First-principles data

GGA-PBEsol predicts that FeNiSi (Pnma, No. 62) has a formation energy per atom of -0.44 eV atom⁻¹.
r²SCAN predicts that V2SiO4 (001) (Imma, No. 74) (remark: may be polar) has a surface energy γ of 1.40 J m-2.
r²SCAN gives BaTi3Ga5 (C2/m) a V/N of 19.5 A^3/atom.
r²SCAN gives Mn3Fe4Pd (P4mm, No. 99) a formation energy per atom of -0.01 eV atom⁻¹.